Computed values

r2SCAN meta-GGA predicts that a regular O atom (as a self-trapping site) near the interface of amorphous Al2O3 on amorphous InGaZn4O7 (d = 2.5 Å from interface 2 into a-InGaZn$_4$O$_7$, local coordination 3 × In) (remark: one site in one model; shallow levels aren't counted) has a stable charge state across the a-InGaZn$_4$O$_7$ band gap of 0.00 e.